r2SCAN meta-GGA gives In_Ga (next to 2 As and 2 Se) in Ga₃AgAs₂Se₂ [P-4m2] (1 in 12) a length of lattice vector a of 4.019 Å, a c-axis length of 11.99 Å, an avg. dopant–NN distance (4 neighbors) of 2.601 Å and a change in cell volume per atom of 1.471 %.
WC gives the (10-10) surface of Hf6PtP2 [P-62m] (6.3 Å film) a DOS within ~0.2 eV of E_F of 1.063 states/eV per atom.
PBEsol+DMFT predicts that V₂Al₂O₇(001) [C2/c] (4.8 Å film) has a highest long-lived on-site d-electron moment in the paramagnetic (PM) phase of 0.995 Bohr magnetons and a max. instantaneous d moment of 1.569 Bohr magnetons.
GGA-PBEsol predicts that C_N (site 1 of 4) in Ti₄Hf₃N₇ [R-3m] (4.76% C) has a DOS within ~0.4 eV of E_F of 0.355 states/eV per atom.
mBEEF predicts that Fe9AlGa2 [P-3m1] has a magnetic moment per atom of 1.81 μB/atom.
r2SCAN meta-GGA gives O_S in GaAuS₂ [R-3m] (1 in 14) a length of lattice vector a of 3.561 Å, a c-axis length of 21.31 Å, an avg. dopant–NN distance (4 neighbors) of 2.118 Å and a change in cell volume per atom of -3.289 %.
vdW-DF-cx gives SnInCu(101) [P4₂/mmc] (3.6 Å film) (remark: doubtful: it includes the strain energy of another functional's geometry) an E_surf of 0.80 J/m².
MACE-MPA-0 (machine-learned potential) gives Ag_Bi (6-fold site) in pilsenite (Bi₄Te₃) (1 in 16) an energy of substitution of 0.41 eV.
r2SCAN meta-GGA predicts that AlGa₂Ni₄Y(10-10) [R-3m] (4.6 Å film) has a WF of 4.04 eV.
r²SCAN+SOC predicts that neutral Va_Y in Bi₃Y₄ [I-43d] (28-atom cell, Y-rich) (remark: doubtful: it includes the strain energy of another functional's geometry) has a formation energy of 0.68 eV.
HISS gives neutral Va_Te in TiZrSe₃Te [P3m1] (54-atom cell) a DOS within ~0.4 eV of E_F of 0.223 states/eV per atom.
PBEsol+DMFT gives Cu2Sb-type MnAlGe [P4/nmm] a highest long-lived on-site d-electron moment in the paramagnetic (PM) phase of 1.789 Bohr magnetons and a max. instantaneous d moment of 2.481 Bohr magnetons.
PET-OMat-S (machine-learned potential) gives V₂Ti₂C₃(001) [C2/m] (14.8 Å film) an E_surf of 2.15 J/m².
PET-OMAD-S+D3(BJ) (machine-learned potential) gives ordered RhAl₀.₆₂₅Ga₀.₃₇₅ [P1] a mean atomic volume of 13.2 Å^3/atom.
OFR2 predicts that Al₃CuMo₂ [P6₃/mmc] (remark: doubtful: it includes the strain energy of another functional's geometry) has a formation energy from the elements of -0.21 eV/atom.
vdW-DF2 predicts that W_Mo in Mo₂VCsO₈ [P-3] (1 in 6) has a total spin moment per cell of 6 Bohr magnetons and a maximum site-projected spin moment of 1.624 Bohr magnetons.
PET-MAD-S 1.6 (machine-learned potential) predicts that Al₃B₂P₄As [Cm] has a mean atomic volume of 17.0 Å^3/atom.
PBEsol+SOC gives Gd substituting for Ti in ramsdellite TiO2 [Pnma] (1 in 8) a total spin moment per cell of 5.991 Bohr magnetons, a maximum site-projected spin moment of 6.533 Bohr magnetons and a magnitude of the largest atomic orbital magnetic moment of 0.013 Bohr magnetons.
GGA-PBEsol predicts that Ga_Zn in B2 ZnSc [Pm-3m] (1 in 16) has a DOS within ~0.4 eV of E_F of 0.840 states/eV per atom.
rev-vdW-DF2 predicts that GaPtZr₄ [I422] has a DOS within ~0.4 eV of E_F of 1.091 states/eV per atom.
vdW-DF3-opt2 predicts that neutral Liᵢ in ZnK₂O₂ [Ibam] (30-atom cell, from the pure elements) (remark: doubtful: it includes the strain energy of another functional's geometry) has a formation energy of 1.18 eV.
r2SCAN meta-GGA gives RhOsSr₂O₆ [R-3] a length of lattice vector a of 5.662 Å, a c-axis length of 13.36 Å, a crystallographic density D_x of 7.582 g/cm³, an average nearest-neighbor distance ⟨d_NN⟩ of 2.080 Å and a mean bond length at the Sr site for 9-fold coordination of 2.679 Å.
HSE06 hybrid DFT predicts that a slab model of the (001) surface of GaNiO₃ (about 9 Å thick ({0001} on the underlying hexagonal axes), with In for the outermost Ga) has an electron affinity of 3.33 eV.
SevenNet-l3i5 (machine-learned potential) predicts that FeWMnB₂ [Cmmm] has a formation energy from the elements of -0.38 eV/atom.